Formula	Case	Functional	Remark	Result
monoclinic ZrO2	substitutional C on the O site next to substitutional Sr on the Zr site, q = +1, S = 1/2, 3-fold coordinated O site with a mean Zr–O distance of 2.09 Å, approximate C1 symmetry	DD-PBE0 on HSE06 geometries	this charge is never the stable one	spin population summed over all C atoms 0.55 electrons; spin population summed over all O atoms 0.29 electrons; spin population summed over all Sr atoms 0.01 electrons; spin population summed over all Zr atoms 0.14 electrons
4H-SiC	C antisite on the Si site next to substitutional vanadium on the Si site, 4H polytype, q = -1, S = 1, Si(k)–Si(k) sites, near-C1 symmetry	PBEsol on HSE06 geometries	-	spin population summed over all C atoms 0.12 electrons; spin population summed over all Si atoms 0.21 electrons; spin population summed over all V atoms 1.67 electrons